Simulation summary

A Ga atom (neighbours O at 1.83, 1.84 and 1.86 Å; H at 1.63 Å; nearest metal Zn at 3.10 Å; 1.63 Å from the defect) at an O vacancy holding one H (charge -1; as H on metal; the missing O was bonded to 1 In, 1 Ga and 1 Zn; nearest metals Zn at 1.6 Å, Ga at 2.1 Å, In at 2.7 Å, In at 3.6 Å and In at 3.7 Å) in low-density amorphous structure of InGaZnO4 at 5.24 grams per cubic centimetre was studied in LAK on r2SCAN geometries (remark: such values missed their lab check; a learned potential made the glass; metals trap two of the electrons, and in HSE06 such forms are almost never as stable as charge +1; includes a lasting rearrangement of the glass), where its quadrupole coupling C_Q of ⁷¹Ga equals 8.8 MHz and its field-gradient asymmetry η equals 0.72.
Within LAK on r2SCAN geometries, a Ga atom (bonded to 4 O at 1.82 to 1.92 Å) in amorphous form of Ga2O3 (no defects, quench #4) (remark: such values missed their lab check; a learned potential made the glass; the sign means little, as η is near 1) is found to have a quadrupole coupling C_Q of ⁷¹Ga of -20.0 MHz.
A Ga atom (neighbours O at 1.80, 1.81, 1.93 and 1.99 Å; nearest metal Zn at 2.96 Å; 2.63 Å from the defect) at interstitial H (charge +1; as a hydroxyl; nearest metals In at 2.6 Å, Ga at 2.6 Å, In at 2.7 Å, Ga at 2.7 Å and Ga at 3.0 Å) in amorphous InGaZnO_x (In/Ga/Zn molar ratio 2/2/1) was studied in r²SCAN (remark: such values missed their lab check; a learned potential made the glass), where its quadrupole coupling C_Q of ⁷¹Ga equals -39.5 MHz and its field-gradient asymmetry η equals 0.29.
Within LAK on r2SCAN geometries, a Ga atom (bonded to 5 O; 2.89 Å from the defect) at interstitial H (charge +1; as a hydroxyl; nearest metals Ga at 2.5 Å, Ga at 2.5 Å, In at 2.6 Å, Ga at 2.9 Å and Ga at 3.3 Å) in amorphous In-Ga-Zn oxide (In:Ga:Zn = 1:2:1) (remark: such values missed their lab check; a learned potential made the glass) is found to have a quadrupole coupling C_Q of ⁷¹Ga of -33.1 MHz.